NaNbO3 in R3m, rhombohedral | r2SCAN, of the electrons alone, at long wavelengths | index of refraction (n): 2.177 | optical birefringence: 0.092
TaO2(OCN) in P21 | r2SCAN, of the electrons alone | index of refraction (n): 1.916 | optical birefringence: 0.285
BaHgO2 in R-3m, rhombohedral | r2SCAN, of the electrons alone, at long wavelengths | index of refraction (n): 1.850 | optical birefringence: 0.270
montroydite (HgO) | r2SCAN, of the electrons alone, at long wavelengths | index of refraction (n): 2.357 | optical birefringence: 0.463; vs observed: refractive index 2.37 (yellow), size of the birefringence 0.28 (montroydite, at 671 nm, greatest minus least index, Li light)
Ca3Ga2N4 in C2/c | r2SCAN, of the electrons alone, at long wavelengths | index of refraction (n): 2.385 | optical birefringence: 0.093
LiAlF4 in F-43m | r2SCAN, of the electrons alone, at long wavelengths | index of refraction (n): 1.189 | optical birefringence: 0.000
AsBaO6Sb in P312, trigonal | r2SCAN, of the electrons alone, at long wavelengths | index of refraction (n): 1.815 | optical birefringence: 0.128
BaCa3O12Zr4 in R3, rhombohedral | r2SCAN, of the electrons alone, at long wavelengths | index of refraction (n): 2.074 | optical birefringence: 0.010